Simulation summary

Zn₂AlNO₂ (Cmc2₁)
functional: TM
remark: doubtful: it includes the strain energy of another functional's geometry
energy of formation: -1.50 eV/atom

Ga₂In₆Sb₅PAs₂ (Cm)
functional: MACE-MPA-0+D3(BJ) (machine-learned potential)
energy of formation: -0.09 eV/atom

KV2Cl6 (P-31m)
functional: SevenNet-0 (machine-learned potential)
energy of formation: -1.51 eV/atom

KMo₂O₂Cl₇ (C2/c)
functional: GGA-PBEsol
energy of formation: -1.39 eV/atom

Sc2VC2 (C2/c)
functional: HSE
remark: doubtful: it includes the strain energy of another functional's geometry
energy of formation: -0.68 eV/atom

WPd₁₂ (Im3̄)
functional: PET-MAD-S 1.6 (machine-learned potential)
energy of formation: -0.05 eV/atom

Ag5Sn (R32)
functional: HSE
energy of formation: -0.02 eV/atom

Sn₃C₂Si₇ (Cm)
functional: GGA-PBEsol
energy of formation: 0.20 eV/atom

MgHg4STe2Se2 (Pm)
functional: N12
remark: doubtful: it includes the strain energy of another functional's geometry
energy of formation: -0.26 eV/atom

Ru₂SnPb₃ (Fmm2)
functional: OFR2
energy of formation: 0.15 eV/atom

Mg₄SnTe₄Se (Cm)
functional: vdW-DF2
remark: doubtful: it includes the strain energy of another functional's geometry
energy of formation: -0.88 eV/atom

Cd₅S₃Te₂ (Imm2)
functional: HSE
energy of formation: -0.68 eV/atom

Cu3AgZn2Si2S8 (C2)
functional: AM05
remark: doubtful: it includes the strain energy of another functional's geometry
energy of formation: -0.47 eV/atom

NaIrS₂ (P3̄m1)
functional: DFT-LDA
energy of formation: -0.84 eV/atom

Pt₄Au (I4/m)
functional: HSE
remark: doubtful: it includes the strain energy of another functional's geometry
energy of formation: 0.04 eV/atom

K₄In₄As₃P (P1)
functional: r²SCAN
energy of formation: -0.57 eV/atom

InGaSe₃ (Cmc2₁), nanosheet, 1 layer
functional: r²SCAN+rVV10
energy of formation: -0.65 eV/atom

TaV₂Rh₃Ni₆ (C2/m)
functional: PET-OMat-S (machine-learned potential)
energy of formation: -0.32 eV/atom

CaLaO4 (Cm)
functional: r²SCAN
remark: doubtful: it includes the strain energy of another functional's geometry
energy of formation: -2.55 eV/atom

RhAsP (P2₁)
functional: PET-OMat-S+D3(BJ) (machine-learned potential)
energy of formation: -0.61 eV/atom

Tl₂MnGeCl₆ (R3̄)
functional: BEEF-vdW
remark: not the ground state; doubtful: it includes the strain energy of another functional's geometry
energy of formation: -1.12 eV/atom

ScHfZnIn (P4mm)
functional: r²SCAN
energy of formation: -0.33 eV/atom

Y₃CuAg₂Al₃ (P6̄2m)
functional: r²SCAN
energy of formation: -0.49 eV/atom

Sc4GeN3 (P63/mmc)
functional: r²SCAN+SOC
energy of formation: -1.85 eV/atom

Rb₂PdBrCl₂I (Amm2)
functional: LAK
energy of formation: -1.58 eV/atom

LiCdInSe3 (Cm)
functional: vdW-DF-C09
remark: doubtful: it includes the strain energy of another functional's geometry
energy of formation: -0.76 eV/atom

Ni₆SnTeSe (I4mm)
functional: DFT-LDA
remark: doubtful: it includes the strain energy of another functional's geometry
energy of formation: -0.15 eV/atom

Ir₃Co₄ (R3m)
functional: GGA-PBEsol
energy of formation: 0.08 eV/atom

Fe₂Si₃Ge₅As₃P₅ (P1)
functional: r²SCAN+rVV10
remark: doubtful: it includes the strain energy of another functional's geometry
energy of formation: -0.13 eV/atom

Ba₂AuCu (Fm3̄m)
functional: r²SCAN
energy of formation: -0.34 eV/atom

NbRu₂RhAl₂ (P4mm)
functional: MACE-MPA-0 (machine-learned potential)
energy of formation: -0.66 eV/atom

Pd₉ZnBi₂ (P4/mmm)
functional: HSE
energy of formation: -0.47 eV/atom